compound, case, theory, remark, change in the vacuum energy level from the adsorbate-free to the adsorbate-covered surface [eV]
α-cristobalite SiO₂(101) slab terminated by 2.4 Me3SiO and 2.4 OH groups per nm² of surface, "reacted O3 (turned into CH3O3 (with CH3 from the slab, on Si)), coverage 0.61 per nm²", r²SCAN on r²SCAN+rVV10 geometries, one of several forms of this termination; other products may be lower, 0.06